{"compound": "W2Se3Te", "space_group": "P3m1", "method": "PBE+D3(BJ)", "theoretical minimum direct band gap [eV]": 1.195}
{"compound": "SnGe6SeTe6", "space_group": "Cm", "method": "PBEsol", "theoretical minimum direct band gap [eV]": 0.418}
{"compound": "Zn2SeTe", "space_group": "P3m1", "system": "+3% (0001) biaxial strain", "method": "PBE+U", "theoretical minimum direct band gap [eV]": 0.620, "experiment": "unstrained ZnSe0.5Te0.5 (alloy, F-43m): band gap = 2.12 eV"}
{"compound": "Ba3Ti2ZrO9", "space_group": "Cmmm", "method": "optB88-vdW", "theoretical minimum direct band gap [eV]": 2.203}